Computed values

Q: What does r²SCAN give for orthorhombic GeNaO4Rh [Pmc21, no. 26]?
A: The atomic volume is 10.1 Å^3/atom.

Task: estimate the PBE result for tetragonal MnMo2O7 [P42/m, no. 84].
Answer: magnetic moment 0.00 Bohr magnetons per atom

Q: What does r²SCAN+U give for triclinic Co5F14 [P-1, no. 2]?
A: The magnetic moment is 0.16 Bohr magnetons per atom.

Q: What does r²SCAN with spin-orbit coupling give for orthorhombic CsRbTe [Pnma, no. 62]?
A: The valence-band-edge spin splitting calculated with r²SCAN is 0.000 meV, the Rashba spin-orbit coupling strength at the top of the valence band in r2SCAN is 0.00 eV Å, the CBM spin splitting (r2SCAN) is 0.000 meV, the r2SCAN Rashba coefficient αR at the CBM is 0.00 eV Å and the ΔE_valley (VBM, r2SCAN) is 0.000 meV.

Task: estimate the HSE06 result for triclinic Na4O4Sn [P-1, no. 2].
Answer: calculated smallest direct gap 3.77 eV

Task: estimate the PBE result for trigonal Cs4PTe [P-3m1, no. 164].
Answer: magnetic moment 0.00 Bohr magnetons per atom

Task: estimate the HSE06 result for orthorhombic AcO4Pa [Pmmn, no. 59].
Answer: calculated smallest direct gap 4.78 eV

Q: What does r²SCAN give for tetragonal Cu2KS2Tl [P4/nmm, no. 129]?
A: The calculated band-gap energy is 0.00 eV.

Task: estimate the r²SCAN+rVV10 result for CsRbNb2O6 [Amm2].
Answer: calculated smallest direct gap 3.55 eV

Task: estimate the HSE06 result for PdF2-type F2Zn.
Answer: calculated band-gap energy 6.13 eV
As measured, F2Zn (P42/mnm) has a band gap of 7.0 eV.

Q: What does r²SCAN+U give for rhombohedral F6FeMgNa [R3, no. 146]?
A: The formation energy from the elements is -3.12 eV per atom.

Q: What does HSE06 with spin-orbit coupling give for AgBiSBr2 [Cmcm]?
A: The direct–fundamental bandgap difference ΔEg in HSE06 with SOC is 0.00 eV.